Calculations on silver diffusing interstitially in monoclinic HfZrO$_{4}$ (HZO) (space group Pc) (an ordered alloy, path: the lowest for long-range travel along one line, charge +1) with DFT-HSE06 (remark: not checked against measurements) yield an activation energy for migration of 1.28 eV. With RPBE, we obtain for boron diffusing interstitially in cubic Ni (nickel) (space group Fm$\bar{3}$m) (path: the lowest for long-range travel) an activation energy for migration of 1.41 eV. Calculations on the calcium vacancy on the calcium-terminated (010) face of CaSi in the CrB structure (bulk-truncated surface, most stable termination) with DFT-PBEsol (remark: the same calculation in r2SCAN missed its lab check on pure metals' adatoms) yield a migration energy barrier in the [001] direction of 1.34 eV, a total activation energy of diffusion (E$_{form}$ + E$_{mig}$) in the [001] direction, stoichiometric crystal at 300 °C of 2.31 eV, a migration barrier across [001] of 1.68 eV and an E$_{f}$ + E$_{m}$, diffusion ⊥ [001], stoichiometric, 300 °C of 2.65 eV. With DFT-r2SCAN, we obtain for Al–W vacancy pair in hexagonal Al$_{5}$W intermetallic (space group P6$_{3}$22) (remark: this method missed its lab check on diffusion in compounds; a lower path may exist; uses lower magnetic states in which it wasn't relaxed) an in-plane migration energy E$_{m}$ (⊥ c) of 3.89 eV, a basal-plane diffusion activation energy Q, E$_{f}$ + E$_{m}$, stoichiometric composition at 300 °C of 7.02 eV and a basal-plane migration barrier relative to the lowest metastable state on the path of 3.52 eV. With DFT-PBEsol, we obtain for iron diffusing interstitially in bixbyite indium(III) oxide (path: the lowest for long-range travel, charge +2) (remark: not checked against measurements) an activation energy for migration of 0.57 eV. Calculations on diffusion of the interstitial O along the coincidence interface of Al3Sc(111) with Ta-terminated WC-type TaN(0001) (1:4 coincidence cell, rotation angle 0°, TaN strained by -1.6% and -1.6%) with DFT-PBEsol (remark: the same calculation in r2SCAN missed its lab check; an idealized interface) yield an energy barrier to migration along [10$\bar{1}$] of 0.46 eV, an energy barrier to migration along [$\bar{1}$2$\bar{1}$] of 0.46 eV, a lowest activation energy for migration along the boundary minus that in the bulk of 0.04 eV and a migration barrier in the easiest direction minus the bulk's, plus the segregation energy of -0.15 eV. With DFT-HSE06, we obtain for nitrogen diffusing interstitially in hexagonal lanthana (path: the lowest for long-range travel within one plane, charge -3) (remark: not checked against measurements) an activation energy for migration of 1.09 eV, a ΔV$_{m}$ (> 0 if the migration barrier rises under compression) of 20.0 Å^3, a ∂E$_{m}$/∂ε$_{biax}$ in the (001) plane, tensile strain positive of 65 meV/%, a smallest signed change in migration barrier per unit tensile strain over all orientations, uniaxial stress along [100] of -48 meV/% and a largest (most positive) strain coefficient of the migration energy among orientations, under uniaxial tension along [100] of 59 meV/%. Calculations on palladium diffusing interstitially in cubic TiN (titanium nitride) (space group Fm$\bar{3}$m) with RPBE on r²SCAN geometries (remark: not checked against measurements) yield a 3D migration barrier of 0.53 eV and a solution energy at the highest saddle point, relative to bulk Pd of 10.10 eV. With DFT-PBEsol, we obtain for the Si adatom on the Si-terminated (010) surface of CrB-type ZrSi (bulk-truncated surface, most stable termination) (remark: the same calculation in r2SCAN missed its lab check on pure metals' adatoms) a migration energy barrier in the [001] direction of 0.94 eV, a total activation energy of diffusion (E$_{form}$ + E$_{mig}$) in the [001] direction, stoichiometric crystal at 300 °C of 1.54 eV, a migration barrier across [001] of 0.94 eV and an E$_{f}$ + E$_{m}$, diffusion ⊥ [001], stoichiometric, 300 °C of 1.54 eV. With DFT-PBEsol, we obtain for Na migration by the vacancy mechanism in MgO (space group Fm-3m) (path: the lowest for long-range travel, on Mg's site, paired with a vacancy of Mg, charge -3) (remark: the pair may not be bound; not checked against measurements) an activation energy for migration of 1.64 eV. With RPBE, we obtain for the Al adatom on Al/Au-terminated P21/m AuAl(10-1) (ideal cut, lowest-energy termination, cell with β = 92°) (remark: the same calculation in r2SCAN missed its lab check on pure metals' adatoms; may depend on the cell's size; this ideal face wouldn't be stable in equilibrium) a migration energy barrier in the [010] direction of 0.11 eV. Calculations on interstitial Si in Pt2Si (space group I4/mmm) with RPBE (remark: the same calculation in r2SCAN missed its lab check on diffusion in compounds; a lower path may exist) yield a migration barrier along c of 1.34 eV and an activation energy for diffusion along c (formation + migration), stoichiometric crystal at 300 °C of 4.11 eV. With PBEsol on r²SCAN geometries, we obtain for Li migration by the vacancy mechanism in Al3Sc (space group Pm-3m) (on Al's site, paired with a vacancy of Al) (remark: not checked against measurements; activation energies built on it missed their lab check) a 3D migration barrier of 1.03 eV and a highest transition-state energy among the impurity hops, referenced to the ground-state impurity–vacancy complex of 0.67 eV. With DFT-r2SCAN, we obtain for Cu migration by the vacancy mechanism in WSi2 (space group I4/mmm) (on W's site, paired with a vacancy of W) (remark: not checked against measurements; an upper bound; activation energies built on it missed their lab check) a migration barrier within the (001) plane of 7.07 eV, an upper-bound activation energy for migration in three dimensions of 7.51 eV and a highest transition-state energy among the impurity hops, referenced to the ground-state impurity–vacancy complex of 2.39 eV. Calculations on Ge migration by the interstitial mechanism in anatase TiO2 (space group I41/amd) (path: the lowest for long-range travel, charge +4) with DFT-HSE06 (remark: not checked against measurements) yield an activation energy for migration of 1.39 eV, a ΔV$_{m}$ (> 0 if the migration barrier rises under compression) of -1.1 Å^3, a ∂E$_{m}$/∂ε$_{biax}$ in the (001) plane, tensile strain positive of -17 meV/%, a smallest signed change in migration barrier per unit tensile strain over all orientations, uniaxial stress along [100] of -42 meV/% and a largest (most positive) strain coefficient of the migration energy among orientations, under uniaxial tension along [100] of 29 meV/%. Calculations on ruthenium diffusion by exchange with a vacancy in tetragonal Ti$_{2}$N (dititanium nitride) (space group P4$_{2}$/mnm) (substitutional on the Ti site, paired with V_Ti) with HSE06 on r²SCAN geometries (remark: not checked against measurements; a hybrid on so coarse a k-mesh is unreliable in a metal; activation energies built on it missed their lab check) yield a 3D migration barrier of 2.86 eV and a highest transition-state energy among the impurity hops, referenced to the ground-state impurity–vacancy complex of 2.86 eV.